DFT results

According to LDA on r2SCAN+rVV10 geometries, a slab model of the monoclinic Hf₀.₅Zr₀.₅O₂ (110) surface (P21/c, free-standing, 8 cation layers) (Hf and Zr in alternate planes, with 3 HF taken up on each face per 38 Å² cell) (remark: not checked against measurements; sensitive to the arrangement of H) has a vacuum-level difference ΔE_vac between the two sides (absolute value) of 0.10 eV.